Calculated properties

HSE06 predicts that H interstitial near SiO$_2$ on polar-face 4H-SiC (1.6 Å into the amorphous SiO2 from interface 1, the Si face, (0001), of 4H-SiC against SiO2, bonded to 1 O at charge +1, bonded to 1 Si at charge -1) (remark: one site in one model; shallow levels aren't counted; its depth differs with its charge) has a favored charge state with the Fermi energy at the 4H-SiC VBM of 1 e and a stable charge state for E$_F$ at the 4H-SiC conduction band minimum of -1 e.